Calculated properties

zinc-blende-type Al0.75Sc0.25N alloyed with Mg and Ti at cation fractions of 8.33% and 8.33%, respectively, stress-free, one quasi-random Al28Sc12Ti4Mg4N48 cell | GGA-PBEsol (remark: not checked against measurements) | lattice constant a 4.538 Å
reaction Sc(Me-amd)Cp2* → Sc(CH3NC(CH3)NCH2)Cp2* + H* on Sc/Si-terminated ScSi(010) (axes c < a < b), Me-amd: N,N'-dimethylacetamidinate | harmonic transition-state theory on RPBE//rev-vdW-DF2 (remark: further bonds break past the saddle) | log10 of the reaction probability per collision from the gas (300 °C) -17.7
diffusion of the substitutional Mo–V_Ni complex along the [1-10]-axis Σ3 (111) symmetric tilt grain boundary of NiAl (CsCl type) | RPBE (remark: not checked against measurements) | segregation energy from the same defect in bulk NiAl (negative if bound) -0.50 eV
one Cr atom on free-standing pristine monolayer 1H-MoS2, at 6% biaxial tension, where it lands, in a periodic sheet of 81 atoms | HSE06+rVV10 on r²SCAN+rVV10 geometries (remark: the spin state depends on the k-mesh) | highest filled level relative to the vacuum (on the atom's side) -5.32 eV | lowest empty level relative to the vacuum (on the atom's side) -4.86 eV
monoclinic hafnium dioxide, niobium–silicon defect pair (Nb_Hf–Si_Hf), net spin 2 μB at charge -1 and 1 μB at charge -2, in a metastable form at charge -2 | r²SCAN (remark: this method missed its lab check) | transition level above valence band (-1/-2) 4.57 eV | transition level below conduction band (-1/-2) 0.02 eV
zircon-type ZrSiO4, silicon vacancy (V_Si), net spin 2 μB at charge 0 and 1 μB at charge -1 | r²SCAN (remark: the same atoms are lower as another defect; this method missed its lab check) | transition level above valence band (0/-1) 1.48 eV | transition level below conduction band (0/-1) 3.76 eV
V_O with 2 N substituted for 2 adjacent O near the amorphous SiO2/amorphous InGaZnO4 interface (model 2), 1.3 Å into the amorphous InGaZnO4 from interface 2 | TASK (remark: one site in one model; the defect moves or rebonds away from this site; includes a wider rearrangement of the stack; an unsure charge correction; the same calculation in HSE06 missed its lab check) | transition level above valence band of amorphous InGaZnO4 (+5/0) 1.08 eV
bulk solid FeF3 (R-3c), etch reaction FeF3(s) + Hacac(g) → FeF2(acac)(g) + HF(g) | RPBE//r²SCAN+rVV10 (remark: only r2SCAN+rVV10 has a lab check's verdict) | overall reaction energy per atom removed 0.55 eV
monoclinic ZrO2 (P21/c), Tc on Zr's site, charge -1, spin 1, about C1 symmetry, nucleus: Zr with 7 O at 2.06 to 2.28 Å, 3.34 Å from the atom with the most spin | HSE (remark: hardly checked against measurements for such a metal; the isotropic part is numerically unsure by about 3 MHz; the isotropic part lacks core polarization) | isotropic ⁹¹Zr hyperfine coupling a -4.24 MHz
OH⁻-induced splitting of the Si–N bond of the water-solvated silicon nitride cluster Si(NHSiH3)2(OH)-NHSiH3, 3 further explicit waters, etchant at 1 mol/L, associative path | LC-ωPBE-D3(BJ)/SMD//B3LYP-D4 (remark: this method missed its lab check; ωB97M-V's Si-N barriers are far below those from measured etch rates) | log10 of the Eyring rate per bond in s⁻¹ (25 °C, 1 mol/L of etchant) 1.9
the reaction Al(EtCp)I* → Al(EtCp)* + I* on Al/Ir-terminated IrAl(110) | harmonic transition-state theory on rev-vdW-DF2 (remark: this method missed its lab check on barriers; an adsorbate's ring lies on the surface, and has nearly left its metal; the barrier may be far too high, as the path may not begin at the reactant's lowest pose; no saddle, as the path falls straight to the products) | log10 of the forward rate constant in s⁻¹ (200 °C) 8.0 | log10 of the forward rate constant in s⁻¹ (300 °C) 9.1 | log10 of the forward rate constant in s⁻¹ (400 °C) 9.9
a-InGaZnO (In:Ga:Zn = 3:2:1), O atom (neighbours Ga at 1.91 Å (which has 3 O), Ga at 2.06 Å (6 O), In at 2.16 Å (4 O), In at 2.29 Å (6 O); 3.27 Å from the defect) at an O vacancy holding one H (charge -1; as H on metal; the missing O was bonded to 1 In, 2 Ga and 1 Zn; nearest metals Ga at 1.8 Å, In at 1.9 Å, Ga at 2.3 Å, Zn at 2.3 Å and Ga at 3.5 Å) | LAK ΔSCF on r²SCAN geometries (remark: not checked against measurements; a learned potential made the glass; metals trap two of the electrons, and in HSE06 such forms are almost never as stable as charge +1; without the cell's charged background, about 0.2 eV higher per unit of positive charge) | core-level O 1s binding-energy shift (relative to its element's mean in the defect-free film) 0.08 eV
hydroxylated bixbyite Y2O3(111) slab carrying 3.1 bridge-bonded OH per nm², band of the symmetric Mo-O stretch of O bonded to Mo and Y (one mode per cell) at the reacting site after the step O-H* + MoO2Cl2 → O-MoO2Cl* + HCl, 1.9 nm² cell | r²SCAN+rVV10 (remark: not checked against measurements; the product may have lower forms) | infrared intensity (per cell, field normal to the surface) 87 km/mol
amorphous Ga-Zn mixed oxide with a molar Ga-to-Zn ratio of 1:1, O atom (of those within 4 Å) whose 1s level changes most at an O vacancy holding two H (charge 0) | LAK on r²SCAN geometries (remark: such values missed their lab check; a learned potential made the glass; some sites include a lasting rearrangement of the glass) | size of the quadrupole coupling C_Q of ¹⁷O (mean over 8 sites) 4.48 MHz | size of the quadrupole coupling C_Q of ¹⁷O (lowest of 8 sites) 2.40 MHz | size of the quadrupole coupling C_Q of ¹⁷O (highest of 8 sites) 5.21 MHz | scatter (1σ) of the size of the quadrupole coupling C_Q of ¹⁷O (over 8 sites) 0.99 MHz
reactant complex of the gas-phase reaction CoCp(CO)2 + Si(OCH3)(OSiH3)3 → Co(CH3O)(CO)2 + Si(OSiH3)3(cyclo[CHCHCHCHCH]), singlet; second reactant: a molecular model of a methoxy group; surface modeled: silica | ωB97X-D3(BJ) | entropy at 298 K and 1 bar relative to the separated reactants -209.7 J/(mol K) | total Hirshfeld charge on the first reactant's atoms 0.03 e
surface reaction CO(ads) → C(ads) + O(ads) on Si-terminated TaSi2(10-12) with 15.7 Si per nm² preadsorbed, 1.53 nm² cell | rev-vdW-DF2 (remark: the layer has a lower arrangement that the search missed; the saddle has no imaginary mode on a rigid slab; the surface itself rearranges; the layer is metastable) | C-O distance in the transition state (breaking bond) 1.57 Å | net Bader charge on the adsorbate in the transition state -2.79 e | zero-point correction to the forward barrier -0.03 eV
corundum (aluminium oxide), silver dopant on an aluminum site (Ag_Al), net spin 1 μB at charge -1 and 0 μB at charge -2 | HISS (remark: from an extrapolated curve; such barriers missed their lab check, and real ones can be far lower) | classical capture barrier from the configuration-coordinate curves (hole capture at charge -2) 1.40 eV
am-InGaZnO4, Ga atom (with a share of the trapped electrons; neighbours O at 1.88, 1.95 and 2.03 Å; nearest metal Zn at 2.51 Å; 1.62 Å from the defect) at an O vacancy with one H 2.1 Å away (charge -1; as H on metal; the missing O was bonded to 1 Ga and 2 Zn; the metals nearest to the vacant site are Zn at 1.4 Å, Ga at 1.6 Å, Zn at 2.8 Å, Zn at 3.4 Å and Zn at 3.6 Å) | r²SCAN (remark: such values missed their lab check; a learned potential made the glass; metals trap two of the electrons, and in HSE06 such forms are almost never as stable as charge +1) | quadrupole coupling C_Q of ⁷¹Ga -32.3 MHz | field-gradient asymmetry η 0.44
niobium mononitride (NbN) (P-6m2), potassium diffusion by exchange with a vacancy, on Nb's site, paired with a vacancy of Nb | PBEsol on r²SCAN geometries (remark: the same calculation in r2SCAN missed its lab check; a structure wasn't relaxed in its final electronic state) | activation energy of diffusion at a fixed vacancy concentration 2.36 eV
cyclo[CH2CH2CH2CHCH2CH2CHCH] adsorbed on the mixed Al/Cu termination of θ-CuAl2(101) | rev-vdW-DF2 | net Bader charge on the adsorbate -0.68 e | work function change on adsorption (one adsorbate per 1.41 nm²) -0.25 eV | highest harmonic wavenumber of the adsorbate 3050 cm-1
the gas-phase protolysis MoOCl4 + HBr → MoOBrCl3 + HCl | PBE0-D3(BJ)//ωB97X-D3(BJ) (remark: the same calculation in ωB97M-V missed its lab check on activation energies) | activation enthalpy at 298 K (from separated reactants, singlet path) 26.2 kJ/mol
gas-phase oxidative addition Cu(hfac) + SiH2Cl2 → CuH(SiHCl2)(hfac), hfac: hexafluoroacetylacetonate | PW6B95-D3(BJ) on a saddle from the learned potential OrbMol-v2 (remark: not checked against measurements; DFT didn't confirm this saddle) | transition-state electronic energy relative to the separated reactants (triplet path, step 2 of 2) 200.3 kJ/mol
α-quartz SiO2 (10-10) slab, vicinal silanol coverage 7.6 nm⁻², etch step (*O)2SiF2 + HF(g) → (*O)SiF3 + *OH (HF breaking the Si-O back bond; once the site has reacted with 1 HF), 1.31 nm² cell | r²SCAN+rVV10 | zero-point correction to the activation barrier (from the adsorbed state) -0.07 eV | zero-point correction to the transition-state energy (relative to the separated reactants) 0.01 eV | zero-point correction to the adsorption energy before reaction 0.08 eV | zero-point correction to the reaction energy (from the separated reactants to the product) 0.10 eV
stibnite (antimony(III) sulfide), cadmium dopant on an antimony site (Cd_Sb), on the 4c site with 6 S neighbours at a mean 2.84 Å, with the pure elements as reservoirs | r²SCAN+rVV10 with HSE06 band edges (remark: not checked against measurements) | formation energy with Fermi level in mid gap -0.46 eV | most stable charge with Fermi level in mid gap -1 e